First-principles data

| crystal | space group | case | functional | remark | result |
|---|---|---|---|---|---|
| orthorhombic intermetallic CsHg2 | Imma, orthorhombic | r2SCAN-optimized geometry with lattice parameters a < b < c | HSE06 + Boltzmann transport with a constant mean free path | the same calculation in r2SCAN missed its lab check | apparent charge-carrier density from the modulus of the mean Hall constant at 295 K 10.9 ×10²² cm⁻³; Hall-effect mobility at 295 K per nm of carrier mean free path 0.192 cm²/(V s) |
| gaseous RhCl2(OH) | - | name: dichloro(hydroxo)rhodium | ωB97X-D3(BJ) | a ground state's spin is unsure | center-to-ligand Rh-Cl separation 2.171 Å; r(Rh-O) 1.809 Å; θ_Cl-Rh-Cl 103 degrees; smallest Cl–Rh–O bond angle 115 degrees; θ_max(Cl–Rh–O) 116 degrees |
| amorphous In-Ga-Zn-O (In:Ga:Zn = 3:1:2) | - | In atom (bonded to 5 O; 3.59 Å from the defect) at interstitial H (charge -1; as H on metal; nearest metals In at 1.7 Å, Zn at 2.4 Å, Zn at 2.4 Å, Zn at 2.5 Å and In at 2.8 Å) | r2SCAN | such values missed their lab check, which had only other elements; a learned potential made the glass; usually not the lowest form at this charge | ¹¹⁵In NQCC (C_Q) -248 MHz; EFG asymmetry parameter η 0.66 |
| gaseous GaMe2(NC4H8) | - | name: dimethyl(pyrrolidino)gallium | ωB97X-D3(BJ) | - | center-to-ligand Ga-C separation 1.965 Å; r(Ga-N) 1.825 Å; θ_C-Ga-C 128 degrees; C–Ga–N angle 116 degrees |
| the aqueous cleavage of the Si-C bond of Si(OSiH3)3-CH3 (a cluster model of a low-k organosilicate) by NH2O⁻ | - | 3 further explicit waters, etchant at 1 mol/L, associative path | r2SCAN-D4/SMD//B3LYP-D4 | this method missed its lab check | complexation free energy at 25 °C (reactant complex minus separated reactants) 30.9 kJ/mol; relative Gibbs energy of TS1 (Si-O formation, 25 °C, separated reactants taken as zero) 59.3 kJ/mol; relative free energy ΔG of the adduct IM1 at 25 °C (separated reactants taken as zero) 32.8 kJ/mol; Gibbs energy of the Si–O bond-forming transition state (TS2) at 25 °C measured from the reactants at infinite separation 71.7 kJ/mol; relative free energy at 25 °C of the adduct formed as the second intermediate, with the sum of the isolated reactants set to zero 61.7 kJ/mol; Gibbs energy of the third transition state relative to the separated reactants (Si-C breaks and H transfer, 25 °C) 114.0 kJ/mol |
| tetragonal (P42/nmc) ZrO2:Sc with Sc at a cation-site fraction of 6.25% and compensating V_O at an O-site fraction of 1.56% | - | on a (111) polar-phase template at +1% epitaxial strain, in its own energetically favored orientation, one Zr30Sc2O63 quasirandom configuration | r2SCAN+rVV10 | - | average Bader charge of Sc 2.12 e; average Bader charge of Zr 2.69 e; average Bader charge of O -1.35 e |
| clean Ge(001)-2x1 | - | reaction As (second layer) + Ge (top layer) → As (top layer) + Ge (second layer) (direct exchange between the top two layers; the two bonded atoms swap places directly, with no adatom or vacancy to help), 2.56 nm² simulation cell | transition-state theory on r2SCAN+rVV10 | not checked against measurements | log10 of the rate coefficient for crossing the barrier, in s⁻¹, at 300 °C 1.9; log10 of the rate coefficient for crossing the barrier, in s⁻¹, at 400 °C 3.6; log10 of the rate coefficient for crossing the barrier, in s⁻¹, at 500 °C 4.9 |
| Cu2O(100) slab with 5.6 bridge-bonded OH per nm² (native Cu oxide model) | - | tricarbonyl(trimethylenemethane)ruthenium adsorbed on a full inhibitor layer of acetylacetone (enol) (bound by Hacac + OH* → C5H7O2* + H2O; 2.8 per nm²), less one molecule per cell,, in-plane cell area 1.43 nm², pressure of the gas 10 Pa | transition-state theory on r2SCAN+rVV10 | not checked against measurements; with estimated vibrations | log10 θeq of the intact molecule at 250 °C, neglecting reactions -8.3 |